{"formula": "orthorhombic Si3HfO8", "sg": "Pmmm", "xc": "revTPSS", "remark": "doubtful: it includes the strain energy of another functional's geometry", "formation energy [eV/atom]": -2.74}
{"formula": "alpha-quartz silica", "sg": "P3121", "lab value": "band gap 9.0 eV (quartz, approximate)", "xc": "HSE06@PBE", "calculated widest gap near the Fermi level [eV]": 7.676, "calculated gap between filled and empty levels [eV]": 7.676}
{"formula": "C14 ScFe2", "xc": "DFT-r2SCAN", "density of states within about 0.4 eV of the Fermi level [states/eV per atom]": 0.616, "spin polarisation near the Fermi level [%]": -24.27, "largest spin moment on one atom [μB]": 2.205}
{"formula": "clausthalite (lead selenide)", "lab value": "formation enthalpy -102.9 kJ/mol, or -0.5332 eV/atom (298 K)", "xc": "DFT-PBEsol", "formation energy [eV/atom]": -0.54}
{"formula": "rhombohedral CuHFCl", "sg": "R3m", "case": "isolated sheet, 3 layers thick", "xc": "SevenNet-l3i5+D3(BJ) (machine-learned potential)", "cleavage energy [J/m2]": 0.59}
{"formula": "rhombohedral Ge5Si3C2", "sg": "R3m", "xc": "MACE-MPA-0 (machine-learned potential)", "lowest optical phonon at the zone centre (negative if imaginary) [cm⁻¹]": 40.68}
{"formula": "B20-type rhodium germanide(001) surface", "case": "9.7 Å thick film", "xc": "DFT-PBEsol", "surface energy [J/m2]": 1.35}
{"formula": "Eu2HgCd", "sg": "I4/mmm", "xc": "DFT-PBE", "net magnetic moment [μB/atom]": 3.51}
{"formula": "trigonal K2PtC2(11-20) surface", "sg": "P-3m1", "case": "5.2 Å thick film", "xc": "HSE06@PBE", "electron affinity [eV]": 0.62}
{"formula": "GaLuO3", "sg": "R3c", "xc": "DFT-PBEsol", "bulk modulus [GPa]": 160}
{"formula": "trigonal TaPbPCl", "sg": "P3m1", "case": "isolated sheet, 3 layers thick", "xc": "rSCAN", "density of states within about 0.2 eV of the Fermi level [states/eV per atom]": 0.332}
{"formula": "rhombohedral Li2NbBiO6(11-20) surface", "sg": "R-3", "case": "5.2 Å thick film", "xc": "DFT-PBE", "electron affinity [eV]": 5.39}
{"formula": "lautite (CuAsS)", "sg": "Pnma", "case": "neutral S vacancy, 24-atom cell", "xc": "DFT-PBE", "density of states within about 0.4 eV of the Fermi level [states/eV per atom]": 0.117}
{"formula": "orthorhombic MnCrAl2O4Cl4", "sg": "Fmm2", "case": "isolated sheet, 1L", "xc": "DFT-HSE06", "largest spin moment on one atom [μB]": 3.371}
{"formula": "orthorhombic PtPd3Ni2Si3", "sg": "Amm2", "xc": "SevenNet-l3i5 (machine-learned potential)", "volume [Å³/atom]": 13.4}
{"formula": "tetragonal Ba3ZnP2S(110) surface", "sg": "P4/mmm", "case": "9.9 Å thick film", "xc": "DFT-PBE", "electron affinity [eV]": 2.80}
{"formula": "HfSSe", "case": "point defect Cl_Se (site 1 of 3) in a sheet, substituted fraction x = 1/9", "xc": "PET-OMAD-S (machine-learned potential)", "substitution energy [eV]": -0.78}
{"formula": "monoclinic InAlO3", "sg": "Cm", "xc": "DFT-PBEsol", "density [g/cm³]": 5.675, "mean distance to the nearest neighbour [Å]": 1.898, "lattice constant a [Å]": 12.04, "lattice constant b [Å]": 3.137, "lattice constant c [Å]": 5.915, "β of the conventional cell [°]": 96.01}
{"formula": "tetragonal Ta4Co8AlAg3", "sg": "I4/mmm", "xc": "DFT-PBE", "energy of mixing from TaCo2Ag and TaCo2Al in the P4/mmm structure [meV/atom]": 6.550}
{"formula": "trigonal WMoSe3Te", "sg": "P3m1", "case": "point defect V_Se^0 (site 3 of 3), periodic cell with 24 atoms", "xc": "DFT-HSE06", "calculated widest gap near the Fermi level [eV]": 0.893, "calculated gap between filled and empty levels [eV]": 0.893}
{"formula": "orthorhombic TaMo3S8", "sg": "Pmm2", "case": "point defect V_S^0 (site 1 of 4), periodic cell with 24 atoms", "xc": "r2SCAN+D3(BJ)", "mean outward shift of the defect site's first shell of neighbours [Å]": -0.017, "largest shift of a host atom [Å]": 0.053}
{"formula": "cubic indium nitride(110) surface", "case": "7.1 Å thick film", "xc": "PET-OMat-S (machine-learned potential)", "surface energy [J/m2]": 1.30}
{"formula": "trigonal ZrTi2N3", "sg": "P-3m1", "case": "point defect V_N^0 (next to 6 Ti), periodic cell with 24 atoms", "xc": "DFT-PBEsol", "density of states within about 0.4 eV of the Fermi level [states/eV per atom]": 0.435}
{"formula": "orthorhombic iron diarsenide (FeAs2)", "sg": "Pnnm", "case": "point defect H_i^0, periodic cell with 24 atoms", "xc": "DFT-PBEsol", "calculated gap between filled and empty levels [eV]": 0.000}
{"formula": "CoNiSi2", "sg": "Pmc21", "case": "(010) surface, 17.2 Å film", "xc": "rev-vdW-DF2", "work function [eV]": 4.46}
{"formula": "rock-salt LiBr", "sg": "Fm-3m", "case": "(001) surface, 13.5 Å film", "xc": "DFT-PBEsol", "electron affinity [eV]": 1.66}
{"formula": "tetragonal TiHfCN", "sg": "P4/mmm", "case": "point defect N_C^0, biaxially strained by -1% in the (001) plane (ordered-cell indices), supercell of 32 atoms, chemical potentials of the pure elements", "xc": "DFT-PBE", "remark": "doubtful: it includes the strain energy of another functional's geometry", "formation energy [eV]": -1.94}
{"formula": "hexagonal KMo2AgC2(11-20) surface", "sg": "P-6m2", "case": "4.7 Å thick film", "xc": "DFT-PBEsol", "mean distance to the nearest neighbour [Å]": 2.229, "distance between the film's outermost nuclei [Å]": 4.421, "shortest distance between two atoms [Å]": 1.919}
{"formula": "monoclinic Ba2LaSbO6", "sg": "C2/m", "xc": "MACE-MPA-0 (machine-learned potential)", "formation energy [eV/atom]": -2.78}
{"formula": "rhombohedral scandium aluminate (ScAlO3)", "sg": "R3c", "xc": "DFT-PBEsol", "remark": "without LO-TO splitting", "highest zone-center phonon frequency [cm-1]": 703}
{"formula": "rhombohedral CSi3(11-20) surface", "sg": "R3m", "case": "5.0 Å thick film", "xc": "DFT-PBEsol", "work function [eV]": 5.09}
{"formula": "CdZn3SeSTe2", "sg": "Cm", "case": "neutral Se-on-Te antisite, 32-atom cell, from the pure elements", "xc": "PET-OMat-S+D3(BJ) (machine-learned potential)", "formation energy [eV]": -0.54}